DFT results

1. m-hafnium oxide: DFT (PBEsol) energy of formation -3.7 eV per atom [expt.: formation enthalpy -1144.7 kJ/mol (monoclinic, 298 K)]
2. Co3Pd5 [P4/mmm, #123], +1.5% (001) biaxial strain: DFT-LDA calculated band gap 0.0 eV
3. PdAuIn [Imma, #74]: SCAN+rVV10 (remark: doubtful) density of states within about 0.2 eV of the Fermi level 0.237 states/eV per atom
4. BaGa6 [Cmcm, #63]: HSE06 hybrid DFT calculated band gap 0.0 eV
5. PbCdS2 [P3m1, #156], constrained to the PbCdSe2 lattice: DFT (PBEsol) (remark: doubtful) hole mass (harmonic mean over directions) 0.857 m_e
6. Ti2Mo3 [C2/m]: r2SCAN meta-GGA mean distance from the Ti site to its 14 nearest neighbours 2.932 Å
7. Hf2Mn2N [Cmmm, #65]: DFT (PBEsol) lowest optical phonon at the zone centre (negative if imaginary) 95.00 cm⁻¹
8. RuPtCuAl6 [P4mm, #99]: MACE-MPA-0 (machine-learned potential) bulk modulus 121 GPa
9. RbLiRhF6 [P312]: SevenNet-0 (machine-learned potential) lowest optical phonon at the zone centre (negative if imaginary) 54.61 cm⁻¹
10. LiBi4Nb3O14 [C2/c, #15]: HSE06 hybrid DFT shortest distance from Nb to its first shell of neighbours 1.854 Å, longest distance from Nb to its first shell of neighbours 2.210 Å
11. Zr2AlO [P63/mmc, #194], constrained to the Ti2AlO lattice: MACE-MPA-0 (machine-learned potential) bulk modulus 296 GPa
12. LaLuV2O8 [I-4m2], -0.8% biaxial strain in the (100) plane: r2SCAN meta-GGA energy relative to the unstrained cell 2.130 meV/atom, mean in-plane stress, positive in tension -2.640 GPa
13. Sn2HgBi2 [I4/mmm]: r2SCAN meta-GGA lattice constant a 5.064 Å, lattice constant c 14.14 Å, density 7.841 g/cm³, mean distance to the nearest neighbour 3.267 Å
14. C13H6S12 [P-1, #2]: HSE06+D3(BJ) (remark: doubtful: it includes the strain energy of another functional's geometry) energy of formation 0.2 eV per atom
15. Mg2LaTaO6 [R-3, #148], at p = 10 GPa: HSE06+BSE (remark: doubtful) binding energy of the lowest direct exciton 0.976 eV, energy of the lowest bright exciton 5.189 eV, onset of strong absorption (10 per μm) 5.040 eV, reflectance at 589 nm 12.62 %, refractive index at 589 nm 2.102
16. Sb2AlP2As [I4/mmm, #139]: HSE06 hybrid DFT calculated band gap 0.0 eV
17. ScNbP2 [P4/mmm, #123]: r2SCAN meta-GGA density of states within about 0.2 eV of the Fermi level 0.530 states/eV per atom, mean Fermi velocity 6.217 10⁵ m/s
18. KCuH3 [I4/mmm, #139]: vdW-DF2 lowest optical phonon at the zone centre (negative if imaginary) 85.57 cm⁻¹
19. Cs2CuAuCl6 [I4/mmm, #139]: r2SCAN meta-GGA (remark: without LO-TO splitting) top optical phonon 367 cm⁻¹
20. CdIn2GeAs4 [I-42m, #121]: M08-HX calculated band gap 2.7 eV
21. NbGe2 [I4/mmm], -0.75% biaxial strain in the (001) plane: r2SCAN meta-GGA density of states within about 0.2 eV of the Fermi level 0.286 states/eV per atom, mean Fermi velocity 7.428 10⁵ m/s, energy relative to the unstrained cell 1.951 meV/atom, mean in-plane stress, positive in tension -2.614 GPa
22. Y3Sc2Ga2N7 [I4/mmm, #139]: TM (remark: doubtful: it includes the strain energy of another functional's geometry) energy of formation -1.3 eV per atom
23. Pb2SrCaS4 [P2/m, #10]: DFT-LDA (remark: doubtful: it includes the strain energy of another functional's geometry) energy of formation -1.4 eV per atom
24. DyInSe2 [R-3m]: HSE06 hybrid DFT (remark: doubtful: the run may have ended in a false, metastable or unconverged electronic or spin state) calculated band gap 0.0 eV